Computed values

crystal; symmetry; case; theory; remark; result
hydroxylated monoclinic HfO2(-111) surface (2.3 terminal OH/nm², 2.3 bridging OH/nm²); -; "surface O atom (bonded to H and Hf, and to Ir of the adsorbate; 0.1 Å above the adsorbate-free surface's top heavy atom) beside the adsorbed product of the step O-H* + Ir(acac)3 → O-Ir(acac)2* + Hacac, adsorbed at a surface density of 0.76 × 10¹⁴ per cm²"; r²SCAN ΔSCF on r²SCAN+rVV10 geometries; "its lab check passed, but had no case like this; the product may have lower forms"; "O 1s core ionization energy (relative to the vacuum level of the surface with no adsorbate, calibrated using one experimental peak) 536.64 eV; XPS chemical shift of O 1s from the substrate component 1.44 eV; initial-state part of BE(O 1s) − BE(substrate O 1s) 0.68 eV; core-hole screening contribution to the O 1s BE shift relative to the substrate signal 0.76 eV"
BN; F-43m; vanadium (V, which isn't a vacancy) on B's site, charge -1, spin 3/2, about C3v symmetry, nucleus: N with 4 B at 1.53 to 1.57 Å, 4.03 Å from the atom with the most spin, mean of 3 alike; PBEsol on HSE06 geometries; -; "¹⁴N isotropic hyperfine coupling constant 5.30 MHz; nitrogen-14 anisotropic hyperfine parameter (A∥ − a)/2 0.13 MHz; e²Qq/h (¹⁴N) -0.42 MHz; net spin within the atom's Voronoi cell 0.009 electrons"
β-Ga2O3; C2/m; Fe on Ga's site next to Li on Ga's site, in its lowest form at each charge; HSE06; "the supercell may bias an open shell's anisotropy; not checked against measurements"; "formation energy change ΔE_form at the VBM for defect charge -1 and a -1.5% hydrostatic change in cell volume -3 meV; formation energy change ΔE_form at the VBM for defect charge -1 and a +1.5% hydrostatic change in cell volume -8 meV; formation enthalpy change of the defect in charge state -1 with -2% equibiaxial strain in the (001) plane, Fermi energy at the valence-band edge -70 meV; formation enthalpy change of the defect in charge state -1 with +2% equibiaxial strain in the (001) plane, Fermi energy at the valence-band edge -88 meV; ΔEf (q = -1, EF = E_VBM) at -1% strain under uniaxial stress along [100] 4 meV; ΔEf (q = -1, EF = E_VBM) at +1% strain under uniaxial stress along [100] -15 meV"
aluminum nitride; -; P at the Al position, spin state with total moment 1 μB for defect charge -3 and 0 μB for defect charge -4; DD-r²SCAN; "one charge is never the lowest (negative U); an unsure charge correction; such barriers missed their lab check, and real ones can be far lower"; "Eb,n (classical, CC diagram, q = -3 before capture) 0.03 eV; Eb (Marcus), electron capture, q = -3 0.02 eV"
a shorted capacitor of wurtzite AlN (0001) between Ti-ended TiN(111) electrodes; -; 8 cation planes thick, rock-salt TiN strained to fit the film, abrupt single-domain model, with 2/3 N added for each outermost cation at its top interface, polarized away from the top interface, at the interface that the polarization points away from; r²SCAN+rVV10; "not checked against measurements; an electrode reconstructed"; "density of atomic contacts across the interface between film-side N and electrode-side Ti 36.0 per nm²; smallest interatomic separation between film-side N and electrode-side Ti 1.84 Å; mean contact distance between the film's nitrogen and the electrode's titanium atoms 1.99 Å; density of atomic contacts across the interface between film-side Al and electrode-side Ti 12.0 per nm²; smallest interatomic separation between film-side Al and electrode-side Ti 2.61 Å; mean contact distance between the film's aluminum and the electrode's titanium atoms 2.71 Å"
Ge(110) bearing one H per top Ge atom, following adsorption of 4.4 HF per nm²; -; 1.36 nm² surface cell; r²SCAN+rVV10; a rebuilt layer, which a real surface needn't reach; "⟨q_Bader⟩, added F, CN_Ge = 1 -0.72 e; ⟨d(F–Ge)⟩ for added F bonded to 1 Ge 1.730 Å"
indium phosphide; #216; Si_In at the In core of the perfect 60° dislocation, Burgers vector 1/2⟨110⟩, line along ⟨110⟩, glide plane (111), core structure: glide set, with a 5/7 ring and a single period, one defect per 16.7 Å of line; HSE06 on r²SCAN geometries; "not checked against measurements; includes the potential of a charged line, which depends on the cell"; +1/-1 charge-state transition energy at the dislocation core, referenced to the bulk valence band edge 1.12 eV
silicon; -; Au on a lattice site complexed with interstitial Cr, charge -1, spin 2, about Cs symmetry, nucleus: Si with 4 Si at 2.36 Å, 6.08 Å from the atom with the most spin, mean of 2 alike; DD-PBE0 on HSE06 geometries; "sensitive to the k-mesh; the isotropic part lacks core polarization"; "²⁹Si isotropic hf coupling (Axx + Ayy + Azz)/3 3.99 MHz; ²⁹Si anisotropic HFCC A_aniso (A∥ = A_iso + 2A_aniso) 0.61 MHz"